Simulation summary

Compound	Symmetry	Method	Result
CeSnOS2	P4/nmm	r2SCAN	reflectance at a wavelength of 450 nm 31 %; reflectance at a wavelength of 550 nm 30 %; reflectance at a wavelength of 633 nm 23 %; reflectance at a wavelength of 650 nm 22 %
Sc2S3-type diytterbium triselenide	-	r²SCAN+rVV10	reflectance at the dip minimum 9 %
Sr3Ta4O12	Im-3	r2SCAN	reflectance at a wavelength of 450 nm 5 %; reflectance at a wavelength of 550 nm 0.0 %; reflectance at a wavelength of 633 nm 23 %; reflectance at a wavelength of 650 nm 45 %
pyrochlore Ca2Ir2O7	-	r2SCAN	reflectance at a wavelength of 450 nm 9 %; reflectance at a wavelength of 550 nm 8 %; reflectance at a wavelength of 633 nm 32 %; reflectance at a wavelength of 650 nm 54 %